Calculated properties

At the PET-OMat-S (machine-learned potential) level, barium monosilicide (100) in Cmcm, No. 63 (d_slab = 9.9 Å) shows a surface formation energy of 0.58 J m⁻².

According to DFT (PBEsol), SrCaN (110) in P2/m, No. 10 (d_slab = 6.3 Å) has a surface formation energy of 0.58 J m⁻².

According to DFT (PBE), ordered Mg0.25Zn0.75O (010) in Amm2, No. 38 (d_slab = 11.9 Å) has a surface formation energy of 2.55 J m⁻².

According to PET-OMAD-S (machine-learned potential), HgZn2Se3 (100) in Imm2, No. 44 (d_slab = 6.1 Å) has a surface formation energy of 0.34 J m⁻².

According to r2SCAN+rVV10, a (10-10)-oriented surface of nickeline (nickel monoarsenide) in P63/mmc, No. 194 (d_slab = 15.6 Å) (remark: doubtful: it includes the strain energy of another functional's geometry) has a surface formation energy of 1.17 J m⁻².

According to DFT (PBE), RuCuAl4 (11-20) in R-3m, No. 166 (d_slab = 4.0 Å) (remark: doubtful: it includes the strain energy of another functional's geometry) has a surface formation energy of 1.50 J m⁻².

According to DFT (PBEsol), the (110) surface of MgO in Fm-3m (10.5 Å film) (remark: doubtful: it includes the strain energy of another functional's geometry) has a surface formation energy of 2.54 J m⁻². Experimentally, MgO (Fm-3m) has a mean surface energy of 1.04 J/m² (powder, heat of solution).

At the DFT (PBEsol) level, MnP-type tungsten monophosphide (100) in Pnma, No. 62 (d_slab = 11.4 Å) shows a surface formation energy of 2.51 J m⁻².